When As2 Ba1 O6 (space group C2/c, #15) is calculated with HSE06 with spin-orbit coupling where it matters, over all directions, the electron effective mass m* is 0.51 m_e.
We ran r2SCAN+rVV10, without spin-orbit coupling, over all directions on Ge2 Se5 Tl2 (space group C2/c, #15) and found that its electron effective mass m* is 1.04 m_e.
When O4 Sn1 Ti1 (space group Cmmm, #65) is calculated with r2SCAN, without spin-orbit coupling, over all directions, the electron effective mass m* is 0.80 m_e.
We ran HSE06 with spin-orbit coupling where it matters, over all directions on As1 Mg1 P1 Si1 (space group I212121, #24) (carriers: electrons) and found that its electron effective mass m* is 0.35 m_e.
We ran r2SCAN, without spin-orbit coupling, over all directions on Cd1 O4 Zn3 (space group P3m1, #156) and found that its electron effective mass m* is 0.16 m_e.
When Be1 Cu2 Sn1 Te4 (space group I-4, #82) is calculated with r2SCAN+rVV10, without spin-orbit coupling, over all directions, the electron effective mass m* is 0.22 m_e.
We ran r2SCAN on Zn2SnS4 (space group I-4) and found that its electron effective mass m* is 0.26 m_e.
We ran HSE06 with spin-orbit coupling where it matters on Ge1 O4 Sn1 (space group Cmmm, #65) and found that its electron effective mass m* is 0.25 m_e.
When orthorhombic CaHfO3 (space group Pnma) is calculated with HSE06 with spin-orbit coupling where it matters, over all directions, the electron effective mass m* is 0.90 m_e.
When Ge2 S6 Si1 (space group Ibam, #72) is calculated with r2SCAN, without spin-orbit coupling, over all directions, the electron effective mass m* is 0.77 m_e.
We ran r2SCAN on Al4 Cd1 O7 (space group C2/c, #15) and found that its electron effective mass m* is 0.43 m_e.
When alpha-NaAlO2 (space group R-3m, #166) is calculated with r2SCAN+rVV10, the electron effective mass m* is 0.42 m_e.
We ran r2SCAN on MgGa2SiN4 (space group I-42m) and found that its electron effective mass m* is 0.27 m_e.
When MgAl2O4 spinel (space group Fd-3m, #227) is calculated with r2SCAN+rVV10, the electron effective mass m* is 0.40 m_e.
We ran r2SCAN+rVV10, without spin-orbit coupling, over all directions on MgCd2Se2S (space group Cmc21) and found that its electron effective mass m* is 0.18 m_e.
We ran HSE06 with spin-orbit coupling where it matters, over all directions on cuspidine-type La4Ga2O9 and found that its electron effective mass m* is 0.53 m_e.